{"formula": "MgAl2Se2S2", "sg": "R-3m", "xc": "HSE06", "calculated direct gap Eg^dir [eV]": 3.29}
{"formula": "Er2Pt2O7", "sg": "Fd-3m", "xc": "HSE06", "remark": "4f levels left out", "calculated direct gap Eg^dir [eV]": 3.73}
{"formula": "BeZnSi2P4", "sg": "I-4", "xc": "HSE06", "calculated direct gap Eg^dir [eV]": 1.97}
{"formula": "SrGaO(BO3)", "sg": "Ccc2", "xc": "HSE06", "calculated direct gap Eg^dir [eV]": 5.64, "calculated E_gap with SO coupling [eV]": 5.64}
{"formula": "YAl3Cl12", "sg": "P3_112", "xc": "HSE06", "calculated direct gap Eg^dir [eV]": 5.56}
{"formula": "half-Heusler NbRuSb", "sg": "F-43m", "xc": "HSE06", "calculated direct gap Eg^dir [eV]": 2.32, "calculated E_gap with SO coupling [eV]": 0.99, "density [g/cm3]": 9.13, "energy relative to competing phases [meV/atom]": -222}
{"formula": "CaGd2Te4", "sg": "C2/m", "xc": "HSE06", "calculated direct gap Eg^dir [eV]": 1.85, "calculated E_gap with SO coupling [eV]": 1.27}
{"formula": "Pb2P2Se6", "sg": "P2_1/c", "xc": "HSE06", "calculated direct gap Eg^dir [eV]": 2.42}
{"formula": "RbSF5", "sg": "Pnma", "xc": "r²SCAN+rVV10", "calculated direct gap Eg^dir [eV]": 5.28}
{"formula": "Lu3CuGeSe7", "sg": "P63", "xc": "HSE06", "calculated direct gap Eg^dir [eV]": 1.91}
{"formula": "NaInTe2", "sg": "I4/mcm", "xc": "HSE06", "calculated direct gap Eg^dir [eV]": 1.56}
{"formula": "K4BeP2", "sg": "R-3m", "xc": "r²SCAN+rVV10", "calculated direct gap Eg^dir [eV]": 1.59}
{"formula": "CdCN2", "sg": "R-3m", "xc": "HSEsol", "calculated direct gap Eg^dir [eV]": 3.66, "calculated E_gap with SO coupling [eV]": 3.59, "density [g/cm3]": 4.91, "energy relative to competing phases [meV/atom]": 63}
{"formula": "AgSeCN", "sg": "R3m", "xc": "HSE06", "calculated direct gap Eg^dir [eV]": 3.25, "calculated E_gap with SO coupling [eV]": 2.87, "density [g/cm3]": 3.35, "energy relative to competing phases [meV/atom]": 356}
{"formula": "cubic Mg2Ge", "xc": "HSE06", "calculated direct gap Eg^dir [eV]": 1.80, "expt.": "smallest direct gap 1.64 eV"}
{"formula": "CuHg2BSe4", "sg": "I-42m", "xc": "HSE06", "calculated direct gap Eg^dir [eV]": 0.85}